{"formula": "Al on Si's site near the interface of pseudomorphic Si0.75Ge0.25 on Si(001)", "case": "2.0 Å into the Si from interface 1, at a site bonded to 4 Si, Fermi level at the VBM of Si0.75Ge0.25, against fcc Al and Si", "xc": "HISS", "remark": "one site in one model; a hybrid's energy for a metal is a doubtful reference; not checked against measurements", "formation energy of the defect with charge q = -1 [eV]": 1.23}
{"formula": "CH3N(CH3)CHCH/NiAl(100) (Al-terminated)", "xc": "optB88-vdW//rev-vdW-DF2", "remark": "the same calculation in rev-vdW-DF2 missed its lab check", "energy of formation from CH4(g), NH3(g) and H2(g) [eV]": 2.10}
{"formula": "interstitial C near the interface of SiO2 on 4H-SiC(1-100)", "case": "0.9 Å into the 4H-SiC from interface 1, bonded to 3 C at charge +2, bonded to 3 C + 1 Si at charge -2, Fermi level at the VBM of 4H-SiC, against graphite", "xc": "DFT (r2SCAN)", "remark": "one site in one model; includes a wider rearrangement of the stack; the defect moves or rebonds away from this site; not checked against measurements", "formation energy of the defect with charge q = +1 [eV]": 1.98, "formation energy of the defect with charge q = 0 [eV]": 3.21, "formation energy of the defect with charge q = -1 [eV]": 5.70, "formation energy of the defect with charge q = -2 [eV]": 8.73}
{"formula": "CHCCHCC* on Ir(100)", "xc": "r2SCAN+rVV10//rev-vdW-DF2", "remark": "the same calculation in rev-vdW-DF2 missed its lab check", "E_form using CH4 gas and H2 gas as references [eV]": 5.46}
{"formula": "CH2 on the (111) surface of rhodium precovered with 6.0 chlorine atoms per nm²", "case": "1.01 nm² surface supercell", "xc": "RPBE//rev-vdW-DF2", "remark": "the same calculation in rev-vdW-DF2 missed its lab check on clean surfaces", "E_form using CH4 gas and H2 gas as references [eV]": 1.58, "adsorption energy penalty vs. the clean surface (positive = weaker binding) [eV]": 0.39}